According to a dielectric-dependent hybrid with spin–orbit coupling, BiGaO3/NaSbO3 on LSAT(001) (remark: this method failed a lab check: barrier for electrons) has an electron barrier from the first layer into the second of -1.49 eV.
According to HSE06 with spin–orbit coupling, the In0.25Ga0.75As0.6875Sb0.3125/Al0.5Ga0.5As0.3125Sb0.6875 heterojunction, coherently strained to (001)-oriented InP has an electron barrier from the first layer into the second of 0.751 eV, a hole barrier from the first layer into the second of -0.0415 eV, a theoretical first layer's gap of 0.550 eV and a theoretical second layer's gap of 1.26 eV.
According to HSE06 with spin–orbit coupling, the Si/Ge1−xSnx (x = 0.03125) heterojunction, coherently strained to (110)-oriented Si0.93Ge0.07 has an electron barrier from the first layer into the second of 0.0935 eV, a hole barrier from the first layer into the second of -1.12 eV, a theoretical first layer's gap of 1.10 eV and a theoretical second layer's gap of 0.0823 eV.
At the HSE06 with spin–orbit coupling level, the CdSe1−xTex (x = 0.875)/Cd0.5Mg0.5Se0.5Te0.5 heterojunction, coherently strained to (110)-oriented Cd0.5Mg0.5Se0.5Te0.5 shows an electron barrier from the first layer into the second of 0.153 eV, a hole barrier from the first layer into the second of 0.733 eV, a theoretical first layer's gap of 1.11 eV and a theoretical second layer's gap of 2.00 eV.
At the HSE06 with spin–orbit coupling level, In0.3125Ga0.6875As0.1875Sb0.8125/In0.3125Al0.6875As0.625Sb0.375 on GaSb(001) shows an electron barrier from the first layer into the second of 0.388 eV, a hole barrier from the first layer into the second of 0.502 eV, a theoretical first layer's gap of 0.292 eV and a theoretical second layer's gap of 1.18 eV.
According to HSE06 with spin–orbit coupling, the InxGa1−xAs (x = 0.375)/In0.8125Ga0.1875As0.0625P0.9375 heterojunction, coherently strained to (001)-oriented In0.25Ga0.75As has an electron barrier from the first layer into the second of 0.274 eV, a hole barrier from the first layer into the second of 0.427 eV, a theoretical first layer's gap of 0.770 eV and a theoretical second layer's gap of 1.47 eV.
According to HSE06 with spin–orbit coupling, the In0.25Ga0.75As0.1875Sb0.8125/In0.25Al0.75As0.1875Sb0.8125 heterojunction, coherently strained to (001)-oriented GaSb has an electron barrier from the first layer into the second of 0.761 eV, a hole barrier from the first layer into the second of 0.319 eV, a theoretical first layer's gap of 0.335 eV and a theoretical second layer's gap of 1.42 eV.
At the a dielectric-dependent hybrid with spin–orbit coupling level, the SrxPb1−xTiO3 (x = 0.5)/NaSbO3 heterojunction, coherently strained to (001)-oriented SrTiO3 (remark: this method failed a lab check: barrier for electrons) shows an electron barrier from the first layer into the second of -1.22 eV.
According to HSE06 with spin–orbit coupling, InAs/In0.125Al0.875Sb on In0.125Al0.875Sb(110) (remark: a layer has next to no gap) has an electron barrier from the first layer into the second of 1.63 eV, a hole barrier from the first layer into the second of -0.176 eV, a theoretical first layer's gap of 0.0360 eV and a theoretical second layer's gap of 1.49 eV.
At the HSE06 with spin–orbit coupling level, the Al0.8125Ga0.1875As0.3125P0.6875/ZnS1−xSex (x = 0.75) heterojunction, coherently strained to (110)-oriented GaAs0.375P0.625 (remark: this method failed a lab check: barrier for electrons) shows an electron barrier from the first layer into the second of 0.0596 eV.
At the HSE06 with spin–orbit coupling level, the AlxGa1−xAs (x = 0.1875)/AlxGa1−xAs (x = 0.5) heterojunction, coherently strained to (001)-oriented GaAs shows an electron barrier from the first layer into the second of 0.239 eV, a hole barrier from the first layer into the second of 0.183 eV, a theoretical first layer's gap of 1.53 eV and a theoretical second layer's gap of 1.96 eV.
At the HSE06 with spin–orbit coupling level, the InxGa1−xAs (x = 0.1875)/Al0.5Ga0.5As0.75Sb0.25 heterojunction, coherently strained to (001)-oriented GaAs shows an electron barrier from the first layer into the second of 0.482 eV, a hole barrier from the first layer into the second of -0.0726 eV, a theoretical first layer's gap of 1.03 eV and a theoretical second layer's gap of 1.44 eV.
At the HSE06 with spin–orbit coupling level, the InxGa1−xAs (x = 0.5625)/In0.25Al0.0625Ga0.6875As0.75Sb0.25 heterojunction, coherently strained to (001)-oriented InP shows an electron barrier from the first layer into the second of 0.255 eV, a hole barrier from the first layer into the second of -0.208 eV, a theoretical first layer's gap of 0.601 eV and a theoretical second layer's gap of 0.647 eV.
According to HSE06 with spin–orbit coupling, In0.25Ga0.75N/Al0.375Ga0.625N on GaN(0001) has an electron barrier from the first layer into the second of 1.09 eV, a theoretical first layer's gap of 2.30 eV and a theoretical second layer's gap of 3.88 eV.
At the HSE06 with spin–orbit coupling level, the Si/Si1−xGex (x = 0.5625) heterojunction, coherently strained to (001)-oriented Si0.75Ge0.25 shows an electron barrier from the first layer into the second of 0.354 eV, a hole barrier from the first layer into the second of -0.461 eV, a theoretical first layer's gap of 0.961 eV and a theoretical second layer's gap of 0.854 eV.
According to a dielectric-dependent hybrid with spin–orbit coupling, the PbTiO3/CaSnO3 heterojunction, coherently strained to (001)-oriented La0.5Y0.5GaO3 (remark: this method failed a lab check: barrier for electrons) has an electron barrier from the first layer into the second of 1.04 eV.